First-principles data

Task: estimate the r²SCAN result for Sc2Mo3GaSi3 in P-1, no. 2.
Answer: mass per unit volume 6.20 g/cm³, signed distance to the hull of all other phases (positive above) 0 meV/atom, atomization energy per atom 5.31 eV per atom and Fermi-level density of states 0.47 per eV per atom

Q: What does r2SCAN+rVV10 give for PbI2 in I41/amd?
A: The mass per unit volume is 5.88 g/cm³, the signed distance to the hull of all other phases (positive above) is 57 meV/atom and the atomization energy per atom is 2.68 eV per atom.
Measurements on PbI2 (P-3m1) find a density of 6.16 g/cm³ (specific gravity) and a cohesive energy of 1.97 eV per atom.

Q: What does r²SCAN give for LiCaGe2 in Pnma, no. 62?
A: The mass per unit volume is 3.80 g/cm³, the signed distance to the hull of all other phases (positive above) is -14 meV/atom, the atomization energy per atom is 3.43 eV per atom and the Fermi-level density of states is 0.33 per eV per atom.

Q: What does r²SCAN give for KAu2Sn2 in P4/nmm?
A: The mass per unit volume is 8.58 g/cm³, the signed distance to the hull of all other phases (positive above) is 11 meV/atom, the atomization energy per atom is 3.15 eV per atom and the Fermi-level density of states is 0.43 per eV per atom.

Q: What does r²SCAN give for PaMnB2 in Pnma, no. 62?
A: The mass per unit volume is 11.09 g/cm³, the atomization energy per atom is 5.93 eV per atom and the Fermi-level density of states is 0.094 per eV per atom.

Q: What does r²SCAN give for Cd6In5 in P4/mmm, no. 123?
A: The mass per unit volume is 7.66 g/cm³, the atomization energy per atom is 1.63 eV per atom and the Fermi-level density of states is 0.32 per eV per atom.

Q: What does r²SCAN give for Ni3PS4 in I-42m, no. 121 (spin-restricted)?
A: The mass per unit volume is 4.42 g/cm³, the atomization energy per atom is 3.95 eV per atom and the Fermi-level density of states is 0.661 per eV per atom.

Task: estimate the r²SCAN result for CdH in Fm-3m, no. 225.
Answer: mass per unit volume 6.92 g/cm³, signed distance to the hull of all other phases (positive above) 625 meV/atom, atomization energy per atom 1.08 eV per atom and Fermi-level density of states 0.40 per eV per atom